Calculated properties

formula & case & functional & remark & result \\
\hline
Y$_{2}$Si$_{2}$O$_{7}$ with an amorphous structure & one H2 molecule, at one cell's bottleneck, in a ring of 3 Y, 1 Si and 4 O atoms, centred 1.6 Å from the nearest atom of the undisturbed glass, closest contact H to O 1.75 Å, at the transition state & r²SCAN+rVV10 & a learned potential made the glass; a lower path may be missing & maximum guest harmonic frequency in the frozen-host approximation 4210 cm-1; 2nd highest harmonic normal-mode frequency of the gas species with the glass network fixed 940 cm-1; 3rd highest harmonic frequency of the guest (host atoms fixed) 890 cm-1; harmonic vibrational frequency of the guest's 4th highest mode with the glass atoms frozen 650 cm-1; harmonic vibrational frequency of the guest's 5th highest mode with the glass atoms frozen 350 cm-1 \\
In$_{2}$O$_{3}$ with an amorphous structure & one H2 molecule, at one cell's bottleneck, in a ring of 4 In and 4 O atoms, centred 1.42 Å from the nearest atom of the undisturbed glass, closest contact H to O 1.79 Å, at the transition state & r²SCAN+rVV10 & a learned potential made the glass; for the intact gas, which may also react with the glass & maximum guest harmonic frequency in the frozen-host approximation 3950 cm-1; 2nd highest harmonic normal-mode frequency of the gas species with the glass network fixed 1130 cm-1; 3rd highest harmonic frequency of the guest (host atoms fixed) 750 cm-1; harmonic vibrational frequency of the guest's 4th highest mode with the glass atoms frozen 540 cm-1; harmonic vibrational frequency of the guest's 5th highest mode with the glass atoms frozen 460 cm-1 \\
MgSiO$_{3}$ with an amorphous structure & one triplet O2 molecule, guest stationary in the most stable position of one cell, its centre 2.44 Å from the nearest atom of the empty glass, nearest guest–host pair O–Mg at 2.62 Å & r²SCAN+rVV10 & a learned potential made the glass; bonds of the glass change; the search can miss sites where the gas takes an electron or reacts & maximum guest harmonic frequency in the frozen-host approximation 1600 cm-1; 2nd highest harmonic normal-mode frequency of the gas species with the glass network fixed 190 cm-1; 3rd highest harmonic frequency of the guest (host atoms fixed) 160 cm-1; harmonic vibrational frequency of the guest's 4th highest mode with the glass atoms frozen 140 cm-1; harmonic vibrational frequency of the guest's 5th highest mode with the glass atoms frozen 120 cm-1; harmonic vibrational frequency of the guest's 6th highest mode with the glass atoms frozen 70 cm-1 \\